We ran rev-vdW-DF2//r2SCAN+rVV10 on the etch step (*N)2(*NH)SiBr + HF(g) + H2O(g) → (*N)2(*NH)SiF + HBr(g) + H2O(g) (HF replacing Br, with H2O as the proton's relay) on β-Si3N4(0001) slab capped with 6.0 NH2/nm² and 6.0 NH/nm² (A_cell = 1.50 nm²) (remark: r2SCAN+rVV10 missed its lab check on barriers; a higher saddle may lie on the way; a proton is already shared or passed in the adsorbed state; the saddle covers only part of the step) and found that its ΔE‡ relative to the adsorbed reactants is 1.69 eV. When the etch step (*N)(*O)2Si(NH2) + HF(g) → (*N)(*O)SiF(NH2) + *OH (HF breaking the Si-O back bond) on amorphous Si2N2O terminated with 1.7 NH2, 3.4 OH and 3.4 NH groups per nm² (Si site, starting coordination 2 O (1.63, 1.64 Å) + 2 N (1.71, 1.72 Å), rupture of the 1.63 Å bond, lateral cell area 1.18 nm²) is calculated with HSE06-D3(BJ)//r2SCAN+rVV10 (remark: r2SCAN+rVV10 missed its lab check on barriers; its edge-sharing tetrahedra may be unusually reactive; one patch of a glass that a learned potential made; one site of one small amorphous model; the surface is metastable, as it has a lower form), the ΔE‡ relative to the adsorbed reactants is 1.15 eV, the saddle-point energy relative to the separated-reactant asymptote is 0.23 eV and the reverse activation barrier is 0.45 eV.